Formula; Space group; Case; Functional; Remark; Density of states within about 0.4 eV of the Fermi energy [states/eV per atom]
TaScC2; P63/mmc; -; RPBE; -; 0.196
MoN; P63/mmc; O substituting for N, 25% O; RPBE; -; 0.591
δ-tungsten mononitride; -; point defect V_W^×, 36-site supercell; GGA-PBE; -; 0.436
Zr2HfCN2; P3m1; point defect V_Hf^×, 24-site supercell; GGA-PBEsol; -; 0.189
A15 GaMo3; -; point defect V_Mo^×, 32-site supercell; LAK; -; 0.536
ordered Hf0.25Ti0.75N; Pm-3m; -; WC; -; 0.404
WSiC2; P3m1; -; rSCAN; -; 0.324
W2Ta2Se7Te; Cm; -; LDA; doubtful; 0.458
W3NbS8; Pmm2; point defect P_S (site 3 of 4), sublattice concentration 1/16; SCAN; doubtful; 0.318
Ta3Te4S2; -; two-dimensional crystal; r²SCAN; -; 0.493
HfTeS2; -; point defect Bi_Te in a sheet, 12.5% Bi doping; GGA-PBE; -; 0.174
cubic palladium disulfide; -; -; GGA-PBE; -; 0.589
WTaS3Te; P3m1; -; r²SCAN+rVV10; doubtful; 0.372
AgThPO; P4/nmm; point defect F_i^×, 32-site supercell; r²SCAN+SOC; -; 0.222
LaTiO3; I4/mcm; -; GGA-PBE; -; 0.476
AuLa; Cmcm; point defect H_i^×, -0.5% biaxial strain in the (001) plane, 24-atom supercell; GGA-PBEsol; -; 0.786